r²SCAN run on CaPtSn intermetallic (P213) finished: density = 7.460 g/cm³, mean distance to the nearest neighbour = 2.738 Å, lattice constant a = 6.805 Å, mean distance from the Ca site to its 4 nearest neighbours = 3.070 Å
r²SCAN run on ZrScTi2Ni8Ga4 (I4/mmm) finished: density = 7.784 g/cm³, mean distance to the nearest neighbour = 2.540 Å, lattice constant a = 5.906 Å, lattice constant c = 11.99 Å, mean distance from the Ga site to its first shell of neighbours = 2.680 Å
r²SCAN run on ordered TaW0.25Mo0.75 (C2/m) finished: density = 14.85 g/cm³, mean distance to the nearest neighbour = 2.782 Å, lattice constant a = 9.119 Å, lattice constant b = 6.445 Å, lattice constant c = 10.18 Å, β of the conventional cell = 116.6 °
GGA-PBEsol run on Y2WO6 (yttrium oxytungstate) (C2/m) finished: density = 6.529 g/cm³, mean distance to the nearest neighbour = 2.021 Å, lattice constant a = 15.80 Å, lattice constant b = 3.739 Å, lattice constant c = 8.133 Å, β of the conventional cell = 104.4 ° [observed: Y2WO6 (P21/m): density 6630 kg/m³]
HSE run on lead zinc sulfide Pb4ZnS5 (I4) finished: density = 7.007 g/cm³, mean distance to the nearest neighbour = 2.624 Å, lattice constant a = 9.143 Å, lattice constant c = 5.978 Å, mean distance from the Zn site to its 5 nearest neighbours = 2.544 Å
r²SCAN run on CuC2N3 (copper(I) dicyanamide) (Pnma) finished: density = 2.635 g/cm³, mean distance to the nearest neighbour = 1.296 Å, lattice constant a = 15.33 Å, lattice constant b = 3.482 Å, lattice constant c = 6.120 Å, mean distance from the Cu site to its 2 nearest neighbours = 1.809 Å
GGA-PBEsol run on InPbTeF (P4/nmm) finished: density = 7.831 g/cm³, mean distance to the nearest neighbour = 2.858 Å, lattice constant a = 4.198 Å, lattice constant c = 11.28 Å, mean distance from the In site to its 8 nearest neighbours = 3.163 Å
r²SCAN run on molybdenum gallium silicide Mo2Ga3Si (Fdd2) finished: density = 6.906 g/cm³, mean distance to the nearest neighbour = 2.590 Å, lattice constant a = 5.221 Å, lattice constant b = 17.04 Å, lattice constant c = 9.282 Å, mean distance from the Mo site to its 10 nearest neighbours = 2.649 Å
r²SCAN run on Y5Te7 (C2/m) finished: density = 5.726 g/cm³, mean distance to the nearest neighbour = 3.052 Å, lattice constant a = 14.33 Å, lattice constant b = 4.240 Å, lattice constant c = 13.17 Å, β of the conventional cell = 104.2 °
GGA-PBEsol run on K2Hg2STeSe (Cm) finished: density = 5.441 g/cm³, mean distance to the nearest neighbour = 2.744 Å, lattice constant b = 4.444 Å, lattice constant c = 8.189 Å, β of the conventional cell = 123.6 °, mean distance from the Hg site to its 4 nearest neighbours = 2.738 Å
r²SCAN run on Ta5C3Sb2 (R-3m) finished: density = 13.30 g/cm³, mean distance to the nearest neighbour = 2.340 Å, lattice constant a = 3.317 Å, lattice constant c = 46.53 Å, mean distance from the Sb site to its 6 nearest neighbours = 2.895 Å
r²SCAN run on La2HfRh4Pb3 intermetallic (P-4m2) finished: density = 10.87 g/cm³, mean distance to the nearest neighbour = 2.832 Å, lattice constant a = 4.452 Å, lattice constant c = 11.48 Å, mean distance from the Pb site to its first shell of neighbours = 2.692 Å
HSE06+D3 run on lanthanum tin chloride La2SnCl2 (R-3m) finished: density = 4.668 g/cm³, mean distance to the nearest neighbour = 3.017 Å, lattice constant a = 4.483 Å, lattice constant c = 28.66 Å, mean distance from the Cl site to its 3 nearest neighbours = 2.976 Å
GGA-PBEsol run on Sn5Mg2Se3Te4 (Imm2) finished: density = 5.952 g/cm³, mean distance to the nearest neighbour = 2.953 Å, lattice constant a = 4.259 Å, lattice constant b = 6.101 Å, lattice constant c = 29.84 Å, mean distance from the Mg site to its 6 nearest neighbours = 2.931 Å
GGA-PBEsol run on MnNi3Pd intermetallic (I4mm) finished: density = 9.610 g/cm³, mean distance to the nearest neighbour = 2.441 Å, lattice constant a = 2.944 Å, lattice constant c = 13.46 Å, mean distance from the Pd site to its 14 nearest neighbours = 2.693 Å
r²SCAN run on strontium yttrium sulfide SrY2S3 (P-3m1), started as P-3m1 (form 2) finished: density = 4.371 g/cm³, mean distance to the nearest neighbour = 2.809 Å, lattice constant a = 4.004 Å, lattice constant c = 9.893 Å, shortest distance from Y to another atom = 2.752 Å
GGA-PBEsol run on V2Ni2Au (P4/mbm) finished: density = 10.91 g/cm³, mean distance to the nearest neighbour = 2.455 Å, lattice constant a = 6.947 Å, lattice constant c = 2.626 Å, mean distance from the V site to its 6 nearest neighbours = 2.437 Å
r²SCAN run on Na4Li4HfZrO8 (P-1) finished: density = 4.013 g/cm³, mean distance to the nearest neighbour = 2.041 Å, lattice constant a = 5.686 Å, lattice constant b = 6.367 Å, lattice constant c = 6.412 Å, mean distance from the Zr site to its 6 nearest neighbours = 2.125 Å
r²SCAN run on scandium niobium nitride ScNbN2 (P-6m2) finished: density = 6.277 g/cm³, mean distance to the nearest neighbour = 2.202 Å, lattice constant a = 3.093 Å, lattice constant c = 21.19 Å
GGA-PBEsol run on MnPt5Sb (P4/mmm) finished: density = 16.58 g/cm³, mean distance to the nearest neighbour = 2.708 Å, lattice constant a = 3.905 Å, lattice constant c = 7.567 Å, mean distance from the Pt site to its first shell of neighbours = 2.743 Å
HSE run on zinc-blende magnesium selenide, +1.5% biaxial strain in the (001) plane finished: density = 3.239 g/cm³, mean distance to the nearest neighbour = 2.582 Å, shortest distance from Se to its first shell of neighbours = 2.582 Å, longest distance from Se to its first shell of neighbours = 2.582 Å, strain normal to the (001) plane = -2.136 % [observed: unstrained MgSe (phase not stated): density 4.21 g/cm³]
r²SCAN run on CaAsF (Cmcm) finished: density = 4.073 g/cm³, mean distance to the nearest neighbour = 2.341 Å, lattice constant a = 3.937 Å, lattice constant b = 13.28 Å, lattice constant c = 4.181 Å, mean distance from the Ca site to its 4 nearest neighbours = 2.384 Å
GGA-PBEsol run on silver manganese titanium selenide Ag2Mn2TiSe6 (P-31m) finished: density = 6.367 g/cm³, mean distance to the nearest neighbour = 2.581 Å, lattice constant a = 6.293 Å, lattice constant c = 6.443 Å, mean distance from the Mn site to its 6 nearest neighbours = 2.553 Å
r²SCAN run on Fe8RuNi (P3m1) finished: density = 8.229 g/cm³, mean distance to the nearest neighbour = 2.551 Å, lattice constant a = 2.561 Å, lattice constant c = 21.54 Å, mean distance from the Ru site to its 12 nearest neighbours = 2.585 Å
r²SCAN run on B3AlNAs3 (P3m1) finished: density = 4.491 g/cm³, mean distance to the nearest neighbour = 1.958 Å, lattice constant a = 3.346 Å, lattice constant c = 11.37 Å, mean distance from the B site to its first shell of neighbours = 1.983 Å
HSE run on FeSi-type ruthenium monosilicide (P213), +0.8% uniaxial strain along [110] finished: density = 8.318 g/cm³, mean distance to the nearest neighbour = 2.364 Å, shortest distance from Si to its first shell of neighbours = 2.359 Å, longest distance from Si to its first shell of neighbours = 2.937 Å, mean transverse strain = -0.208 % [observed: unstrained RuSi (FeSi type, P213): density 8.25 g/cm³]
r²SCAN run on TaCu8 intermetallic (I4/mmm) finished: density = 10.25 g/cm³, mean distance to the nearest neighbour = 2.475 Å, lattice constant a = 9.064 Å, lattice constant c = 2.719 Å, mean distance from the Cu site to its 10 nearest neighbours = 2.563 Å
r²SCAN run on MnPtO3 (R-3) finished: density = 8.701 g/cm³, mean distance to the nearest neighbour = 2.039 Å, lattice constant a = 5.283 Å, lattice constant c = 14.12 Å, mean distance from the Mn site to its 6 nearest neighbours = 2.184 Å
r²SCAN run on BaSrHgPb intermetallic (F-43m) finished: density = 7.350 g/cm³, mean distance to the nearest neighbour = 3.594 Å, lattice constant a = 8.300 Å, mean distance from the Pb site to its 8 nearest neighbours = 3.594 Å
r²SCAN run on hafnium gallium oxide Hf4GaO8 (F-43m) finished: density = 7.763 g/cm³, mean distance to the nearest neighbour = 2.137 Å, lattice constant a = 9.205 Å, mean distance from the O site to its first shell of neighbours = 2.155 Å
r²SCAN run on ZnSc2HfO6 (P-6m2) finished: density = 5.851 g/cm³, mean distance to the nearest neighbour = 2.020 Å, lattice constant a = 3.477 Å, lattice constant c = 11.65 Å, mean distance from the Zn site to its 3 nearest neighbours = 2.007 Å
r²SCAN run on LaCoIrAsP (C222) finished: density = 9.235 g/cm³, mean distance to the nearest neighbour = 2.484 Å, lattice constant a = 5.458 Å, lattice constant b = 11.95 Å, lattice constant c = 5.471 Å, mean distance from the Co site to its 4 nearest neighbours = 2.346 Å